crystal; symmetry; case; functional; remark; isotropic hyperfine interaction constant A_iso for ⁸⁷Sr [MHz]; axial hyperfine constant b(⁸⁷Sr) (with A∥ = a + 2b) [MHz]
tetragonal strontium titanium oxide; I4/mcm; cobalt at the titanium position, charge 0, spin 1/2, about C1 symmetry, nucleus: Sr with 12 O at 2.68 to 2.83 Å, 3.33 Å from the atom with the most spin; DD-PBE0 on HSE06 geometries; "some of the distortion may be the host's own; the isotropic part lacks core polarization"; -1.90; -0.41